crystal, case, method, remark, isotropic hyperfine interaction with the ²⁹Si nucleus [MHz], anisotropic HF interaction constant b for ²⁹Si (defined by A∥ = a + 2b) [MHz]
c-Si, "Hfᵢ, charge +1, spin 3/2, about Td symmetry, nucleus: Si with 4 Si at 2.34 to 2.46 Å and 1 Hf at 2.80 Å, 2.8 Å from the atom with the most spin, mean of 6 alike", DD-PBE0 on HSE06 geometries, the isotropic part lacks core polarization, 0.35, -3.78